Computed values

Compound & Symmetry & Case & Theory & Result \\
\hline
ordered In$_{0.8}$Al$_{0.2}$N & C2/m, No. 12 & ε$_{biax}$ = +2% in the (001) plane & PBE+D3 & electron effective mass 0.09 m_e \\
InYAl2N4 & P3m1 & - & PET-MAD-S 1.6 (machine-learned potential) & formation energy -1.09 eV/atom \\